According to r2SCAN+rVV10, the reaction 1/2 H2(g) → H(surface) on H/Ru(10-10) with 17.4 H atoms nm⁻² adsorbed on the originally clean surface (0.92 nm² supercell) (remark: this method missed its lab check; r2SCAN+rVV10's magnetism here may be an artefact) has a mean reaction energy (from zero up to this coverage) of -0.57 eV and a mean reaction energy (from 13.1 per nm² up to this coverage) of -0.43 eV.
At the RPBE//rev-vdW-DF2 level, the reaction Ni(CH2CHCH2)(Cp)* → Ni(cyclo[CCHCHCHCH])(CH2CHCH2)* + H* on Ni-terminated δ-Ni2Si(100) (axes b < a < c) (remark: an adsorbate's ring lies on the surface, and has nearly left its metal; close to its periodic image, so may depend on the cell's size; the barrier may be too low, as DFT didn't follow the whole path) shows an activation barrier from the adsorbed reactant of 1.56 eV.
At the binary-encounter-Bethe (BEB) theory on G0W0 levels//ωB97X-D3(BJ) level, gaseous MoOF (name: fluorooxomolybdenum) (remark: not checked against measurements) shows a total electron-impact ionization cross section at 70 eV of 7.57 Å², a total electron-impact ionization cross section at 100 eV of 7.68 Å², a total electron-impact ionization cross section at 200 eV of 6.57 Å², a total electron-impact ionization cross section at 500 eV of 4.12 Å² and a total electron-impact ionization cross section at 1000 eV of 2.57 Å².
At the r2SCAN level, an O atom (bonded to 2 In and 2 Zn; 3.33 Å from the defect) at an O vacancy (charge 0; the missing O was bonded to 4 Zn; nearest metals Zn at 1.6 Å, Zn at 1.6 Å, Zn at 1.7 Å, Zn at 2.1 Å and Ga at 3.5 Å) in amorphous In-Ga-Zn-O (In:Ga:Zn = 5:1:6) (remark: not checked against measurements; a learned potential made the glass; with the core hole its sign may differ) shows an initial-state O 1s binding-energy shift (relative to its element's mean in the defect-free film) of -0.04 eV and an initial-state O 1s binding-energy shift (relative to the same atom without the defect) of -0.20 eV.